DSH run on SrMgO2 (space group P3121) finished: calculated electronic band gap = 6.60 eV
PBEsol run on Mg1 Pb1 Y1 Zn2 (space group No. 119) finished: ΔHf = -0.25 eV/atom